DFT results

r²SCAN predicts that RbNaSe (space group P4/nmm) has an E_form of -1.31 eV per atom.
r2SCAN+rVV10 gives a neutral missing O atom (v_O) (site 1 of 2) in SrCaCr2O8 (strontium calcium chromium oxide) (space group I-4m2) (36-atom host supercell) a total magnetic moment per cell of 2 Bohr magnetons and a largest local spin magnetic moment μ_spin of 0.889 Bohr magnetons.
BEEF-vdW gives Bi substituting for Mn in CaMnC2O6 (space group R-3) (1 in 4) a total magnetic moment per cell of 16 Bohr magnetons and a largest local spin magnetic moment μ_spin of 4.550 Bohr magnetons.
HSE predicts that an In substitutional on Mg (In_Mg) in ordered Mg0.5Zn0.5Se (space group I-42d) (1 of 8 replaced) has a calculated largest spacing between adjacent energy levels near the Fermi level of 2.195 eV and a calculated HOMO-LUMO energy gap ΔEHL of 0.000 eV.
r²SCAN predicts that Hf6Re2WPt3 (space group Cmmm) has a compression modulus of 202 GPa.
r²SCAN gives the (110) surface of VNiGa (space group I4mm) (15.1 Å film) a work function of 4.49 eV.
HSE predicts that Ti4Au4AlTl3 (space group P-43m) has an atomic volume of 20.5 A^3/atom.
GGA-PBEsol predicts that an As substitutional on Cu (As_Cu) in rhombohedral CuLaO3 (1 of 8 replaced) has a N(E) within ~0.4 eV of EF of 0.280 states/eV per atom.
HSE predicts that a neutral Pd vacancy (site 2 of 4) in MgHf2Pd9 (space group P4/mmm) (24-atom cell, from the pure elements) (remark: doubtful: it includes the strain energy of another functional's geometry) has an E_form of 2.24 eV.
r²SCAN predicts that a (110)-oriented surface of V-Ir compound V8Ir (space group I4/mmm) (t_film = 12.6 Å) has a N(E) within ~0.2 eV of EF of 1.060 states/eV per atom.
BEEF-vdW gives a neutral missing W atom (v_W) (3-fold site) in TaNbW2C3 (tantalum niobium tungsten carbide) (space group R3m) (28-atom host supercell) a N(E) within ~0.4 eV of EF of 0.410 states/eV per atom.
GGA-PBEsol predicts that a neutral missing Pt atom (v_Pt) (site 2 of 6) in Pt-Ag compound Pt3Ag2 (space group P1) (30-atom host supercell) has a N(E) within ~0.4 eV of EF of 0.865 states/eV per atom.
GGA-PBEsol predicts that NaLi3Au4Br8 (sodium lithium gold bromide) (space group R-3m) has an electron effective mass m* of 0.40 m₀.
LDA gives CdHgZn2Te4 (cadmium mercury zinc telluride) (space group R3m) a calculated HOMO-LUMO energy gap ΔEHL of 0.160 eV.
HSE predicts that a Te substitutional on As (Te_As) (site 1 of 2) in Al2Ga2PAs3 (space group Pmm2) (1 of 12 replaced) has a calculated largest spacing between adjacent energy levels near the Fermi level of 1.694 eV and a calculated HOMO-LUMO energy gap ΔEHL of 0.000 eV.
HSE03 predicts that a (110)-oriented film of MnBiO4 (manganese bismuth oxide) (thickness ≈ 8 Å, indices referred to the ordered cell) has a calculated energy band gap of 0.00 eV.
HSE predicts that ordered Ge0.75Si0.25 (space group P2_1/m) has a cell length a of 6.530 angstrom, a b lattice parameter of 3.957 angstrom, a cell parameter along the c axis of 6.852 angstrom, a volumetric mass density of 4.613 g/cm³, a mean distance to the closest neighbouring atom of 2.415 angstrom and an interaxial angle β in the conventional cell of 90.02 °.
MS0 gives the La-Ag-In compound LaAgIn5 (space group P4/mmm) a N(E) within ~0.4 eV of EF of 0.423 states/eV per atom.
HSE gives a neutral missing Al atom (v_Al) in aluminum selenide (space group I4_1md) (30-atom host supercell) (remark: doubtful) a total magnetic moment per cell of 0.000 Bohr magnetons and a largest local spin magnetic moment μ_spin of 0.000 Bohr magnetons.
PBEsol+D3(BJ) gives the (110) surface of BaAuO2 (space group C2/m) (20.6 Å film) a work function of 4.95 eV.
GGA-PBEsol gives a Hf substitutional on Nb (Hf_Nb) in Nb-Rh compound NbRh (space group P4/mmm) (1 of 16 replaced) (remark: doubtful) a substitution energy E_sub of -0.61 eV.
SG4 predicts that a sheet of NbS2F2 (space group P-1) (2 layers) has a CBM depth below vacuum of 3.56 eV.
PET-MAD-S 1.6 (machine-learned potential) predicts that Pd6Ba2SiAs (space group R-3m) has a G_VRH of 24.95 GPa, a Hill Young's modulus EH of 68.94 GPa, a C11 of 143.9 GPa, a C12 of 76.48 GPa, a C13 of 75.50 GPa and a C33 of 130.5 GPa.
r²SCAN gives neutral Mg on the Ga site (Mg_Ga) in Mg-Zr-Ga compound MgZrGa2 (space group P4/mmm) (vs. pure elements, 32 atoms/cell) an E_form of 0.70 eV.
MACE-MPA-0 (machine-learned potential) gives a (010)-oriented TeSO4 surface (space group Ima2) (t_film = 12.3 Å) an E_surf of 0.42 J m-2.
r²SCAN gives LiAl2Pt3Pd6 (space group C2/m) a N(E) within ~0.4 eV of EF of 0.742 states/eV per atom, a G_VRH of 58.56 GPa, a Hill Young's modulus EH of 158.8 GPa, an enthalpy of mixing ΔH_mix from the P4/mmm end members LiPtPd2 and AlPtPd2 of -1.772 meV/atom, a νH of 0.356 and a polycrystalline P-wave velocity of 4.616 km s⁻¹.
r²SCAN predicts that an Al substitutional on Ge (Al_Ge) (site 2 of 9) in Ge9Si5 (space group Cm) (1 of 27 replaced) has a cell length a of 6.841 angstrom, a b lattice parameter of 3.949 angstrom, a cell parameter along the c axis of 22.66 angstrom, a mean dopant-site bond length (CN = 4) of 2.442 angstrom and an atomic volume change ΔΩ/Ω0 of 0.197 %.
GGA-PBEsol gives a (100)-oriented surface of RbKBi2O4 (rubidium potassium bismuth oxide) (space group C2) (t_film = 13.1 Å) a CBM depth below vacuum of 3.06 eV.
HSE gives a neutral Sb interstitial in Au3Sb2 (space group P21/c) (30-atom cell) (remark: doubtful: the cell, or its vacuum, may be too small for this result) a N(E) within ~0.4 eV of EF of 0.342 states/eV per atom.
HSE predicts that a (100)-oriented AgBS2 surface (space group P2_1) (t_film = 13.0 Å) has a calculated energy band gap of 2.40 eV.
optB88-vdW predicts that an As substitutional on Pd (As_Pd) in PdNiGe (palladium nickel germanide) (space group P4/nmm) (1 of 8 replaced) has a N(E) within ~0.4 eV of EF of 0.355 states/eV per atom.
GAM gives a Re substitutional on Ta (Re_Ta) in WC-type tantalum nitride (1 of 18 replaced) a N(E) within ~0.4 eV of EF of 0.187 states/eV per atom.